First-principles data

According to HSE06 hybrid DFT, a Si dangling bond (backed by two Si and one Ge, a centre of the Pb family) with added H near the interface of SiO2 on Si0.5Ge0.5(001) strained to Si (0.9 Å into the Si0.5Ge0.5 from interface 1) (remark: one site in one model; a lower structure may be missing; this method missed its lab check) has a H dissociation energy to an interstitial site 8.4 Å into Si0.5Ge0.5, EF at EV of Si0.5Ge0.5 (positive if bound) of 2.48 eV, a binding energy (bound if positive) versus interstitial H at a depth of 8.4 Å in Si0.5Ge0.5, Fermi energy at mid-gap of Si0.5Ge0.5 of 2.52 eV and a binding energy (positive if bound) relative to interstitial H 8.4 Å into the Si0.5Ge0.5, Fermi level at the CBM of Si0.5Ge0.5 of 1.78 eV.